DFT results

Q: What does DFT (PBEsol) give for a neutral Zr-on-Ag antisite defect ($\mathrm{Zr_{Ag}}$) in hexagonal ZrAgCu [P$\bar{6}$m2] (36-atom supercell, referenced to the pure elements)?
A: The energy of formation is 1.3 eV.

Task: estimate the r2SCAN+rVV10 result for a neutral Cu-site vacancy ($\mathrm{V_{Cu}}$) (4-fold site) in rhombohedral Mn$_3$Cu$_3$Se$_8$ [R$\bar{3}$m] (28-atom supercell, referenced to the pure elements) (remark: doubtful: it includes the strain energy of another functional's geometry).
Answer: energy of formation 0.8 eV

Q: What does r2SCAN+SOC give for a neutral Al-on-Cu antisite defect ($\mathrm{Al_{Cu}}$) (site 3 of 3) in tetragonal Ca$_2$Cu$_4$AlGe$_3$ [P$\bar{4}$m2] (30-atom supercell, referenced to the pure elements) (remark: doubtful: it includes the strain energy of another functional's geometry)?
A: The energy of formation is 0.2 eV.

Task: estimate the PET-OMat-S (machine-learned potential) result for a neutral Al-site vacancy ($\mathrm{V_{Al}}$) (5-fold site) in tetragonal La$_2$CuGa$_4$Al$_3$ [P$\bar{4}$m2] (30-atom supercell, referenced to the pure elements).
Answer: energy of formation 0.3 eV